DFT results

Bi2Hf3P2Ti (P3m1) by PBEsol → density of states within about 0.2 eV of the Fermi level 0.290 states/eV per atom